{"compound": "gallium(III) nitride", "system": "oxygen–iron defect pair (O_N–Fe_Ga), charge +1, spin 5/2, about Cs symmetry, nucleus: Ga with 4 N at 1.94 to 1.95 Å, 3.2 Å from the atom with the most spin, mean of 2 alike", "method": "DD-PBE0 on HSE06 geometries", "⁶⁹Ga quadrupolar coupling constant CQ [MHz]": -4.39, "net unpaired spin inside the atomic Voronoi polyhedron [electrons]": 0.012}